Simulation summary

half-Heusler NbRuSb (F-43m) was studied in MACE-MPA-0 (machine-learned potential), where its volume equals 19.7 Å³/atom.